{"formula": "R-type BN bilayer whose stacking order changes from Ab Bc to Ab Ca as one layer slides over the other", "case": "at -2% biaxial strain, sites lettered from the bottom, anions in capitals", "xc": "r²SCAN+rVV10", "remark": "not checked against measurements", "peak shear stress between the layers [MPa]": 282, "C11 (2D, monolayer) [N/m]": 345.5, "C12 (2D, monolayer) [N/m]": 91.6}
{"formula": "AP-stacked bilayer PtS2 along the sliding path from AbC AcB to AbC BaC", "case": "at -2% biaxial strain, sites lettered from the bottom, anions in capitals", "xc": "r²SCAN+rVV10", "remark": "not checked against measurements", "peak shear stress between the layers [MPa]": 475, "C11 (2D, monolayer) [N/m]": 100.9, "C12 (2D, monolayer) [N/m]": 31.7}
{"formula": "AP-stacked bilayer HfSe2 along the sliding path from AbC AcB to AbC BaC", "case": "at -2% biaxial strain, sites lettered from the bottom, anions in capitals", "xc": "r²SCAN+rVV10", "remark": "not checked against measurements", "peak shear stress between the layers [MPa]": 253, "C11 (2D, monolayer) [N/m]": 89.0, "C12 (2D, monolayer) [N/m]": 19.3}
{"formula": "bilayer of H-MoSTe (S-Mo-Te from the bottom) on WSe2 sliding from AbA BaB to AbA CbC stacking", "case": "sites lettered from the bottom, anions in capitals, strained to a common lattice", "xc": "LDA", "remark": "not checked against measurements", "maximum lateral restoring force per unit area for interlayer sliding out of AbA BaB stacking [MPa]": 620}
{"formula": "0°-aligned WSe2 bilayer undergoing interlayer slip from AbA-BcB to AbA-CaC stacking", "case": "at +4% biaxial strain, sites lettered from the bottom, anions in capitals", "xc": "r²SCAN+rVV10", "remark": "not checked against measurements", "peak shear stress between the layers [MPa]": 426, "C11 (2D, monolayer) [N/m]": 99.5, "C12 (2D, monolayer) [N/m]": 20.7}
{"formula": "antiparallel bilayer of PtSe2 on GaSe sliding from AbbA BaC to AbbA CbA stacking", "case": "sites lettered from the bottom, anions in capitals, strained to a common lattice", "xc": "LDA", "remark": "not checked against measurements", "peak interlayer shear stress (out of AbbA CbA stacking) [MPa]": 565}
{"formula": "a parallel bilayer of HfS2 on ZrS2 sliding from AbC AbC to AbC BcA stacking", "case": "sites lettered from the bottom, anions in capitals, strained to a common lattice", "xc": "LDA", "remark": "not checked against measurements", "peak interlayer shear stress (out of AbC AbC stacking) [MPa]": 602}
{"formula": "antiparallel bilayer of ZrS2 on H-MoTe2 sliding from AbA BaC to AbA CbA stacking", "case": "sites lettered from the bottom, anions in capitals, strained to a common lattice", "xc": "r²SCAN+rVV10", "remark": "not checked against measurements; rough, as the gap is nearly or fully closed", "peak interlayer shear stress (out of AbA CbA stacking) [MPa]": 436}
{"formula": "a parallel bilayer of MoSe2 sliding from AbA BcB to AbA CaC stacking", "case": "at -1% biaxial strain, sites lettered from the bottom, anions in capitals", "xc": "r²SCAN+rVV10", "remark": "not checked against measurements", "peak shear stress between the layers [MPa]": 412, "C11 (2D, monolayer) [N/m]": 130.0, "C12 (2D, monolayer) [N/m]": 29.5}
{"formula": "bilayer of α-In2Se3-type Ga2Se3 (fourfold side down) sliding from AbBcA BaAcB to AbBcA CbBaC stacking", "case": "sites lettered from the bottom, anions in capitals", "xc": "r²SCAN+rVV10", "remark": "not checked against measurements; the shear stress is rough", "peak interlayer shear stress (out of AbBcA BaAcB stacking) [MPa]": 296}